Computed values

formula	symmetry	case	functional	result
Cu₂GaAlTe₄	I4̄	-	PBEsol	lowest Γ-point phonon frequency excluding acoustic modes (imaginary reported as negative) 56.62 cm^-1
Na₂CsNbO₄	I4̄2m	-	GAM	lowest Γ-point phonon frequency excluding acoustic modes (imaginary reported as negative) 89.70 cm^-1; average high-frequency dielectric constant 2.830; n_avg (long-wavelength limit, mean over directions) 1.682; birefringence (ne − no) 0.008
ZrSnPtS₆	P3m1	+1.5% shear strain between [11-20] and [1-100]	r2SCAN+D3(BJ)	lowest Γ-point phonon frequency excluding acoustic modes (imaginary reported as negative) 24.40 cm^-1
Sc₂ZnGeO₆	R3	-	HISS+SOC	lowest Γ-point phonon frequency excluding acoustic modes (imaginary reported as negative) 96.98 cm^-1
Cd₄Be₂STe₅	P3m1	-	PET-OMAD-S (machine-learned potential)	lowest Γ-point phonon frequency excluding acoustic modes (imaginary reported as negative) -88.56 cm^-1
HfZr₂S₆	P3̄1m	-	r2SCAN+D3(BJ)	lowest Γ-point phonon frequency excluding acoustic modes (imaginary reported as negative) 61.97 cm^-1
KGaSnSeS₃	P1	-	r2SCAN	lowest Γ-point phonon frequency excluding acoustic modes (imaginary reported as negative) 61.32 cm^-1
H4NF	P-43m	+4.5% shear strain between [110] and [001]	r2SCAN	lowest Γ-point phonon frequency excluding acoustic modes (imaginary reported as negative) 218.0 cm^-1